Computed values

We ran AM05 on AlGaN2 (P3m1) (+2.4% uniaxial strain along [0001]) and found that its m$_e$* is 0.23 m0.
We ran r2SCAN meta-GGA on MgBAsO$_5$ (P3$_1$21) and found that its m$_e$* is 0.45 m0.
We ran GLLB-SC on AgLiB$_2$S$_4$ (I$\bar{4}$) (+3.38% shear strain between [110] and [001]) and found that its m$_e$* is 0.46 m0.
We ran vdW-DF2 on Mg2CdZnSe4 (I-42m) and found that its m$_e$* is 0.12 m0.
We ran HSE06 hybrid DFT on CsCl-type MgO (at 8 GPa) and found that its m$_e$* is 0.32 m0.
We ran LAK on PbCO$_3$ (Pmmn) and found that its m$_e$* is 2.74 m0.
We ran GGA-PBEsol on TiHfYKO$_6$ (F$\bar{4}$3m) (at 8 GPa) and found that its m$_e$* is 0.48 m0.
We ran r2SCAN meta-GGA on MgZn3STe3 (Amm2) (+2% uniaxial strain along [100]) and found that its m$_e$* is 0.15 m0.
When CdNaBr$_3$ (R$\bar{3}$) is calculated with HLE17, the m$_e$* is 0.46 m0.
We ran GFN1-xTB (tight binding) on B2PAs (R3m) (+2.4% biaxial strain in the (10-10) plane) and found that its m$_e$* is 0.43 m0.
We ran rVV10 on C52H46Se4 (P-1) (remark: doubtful) and found that its m$_e$* is 5.82 m0.
We ran GGA-PBEsol on Nb$_4$NaK$_3$O$_{12}$ (Im$\bar{3}$m) (-3.6% biaxial strain in the (111) plane, other dimensions held) (remark: doubtful: the result may have an error that comes from the set-up or the analysis) and found that its m$_e$* is 0.36 m0.